single Ag adatom at a square-microfacet (A-type) step on the Cu(111) surface
functional: RPBE
E_step − E_terrace (adatom at the lower step edge): -0.315 eV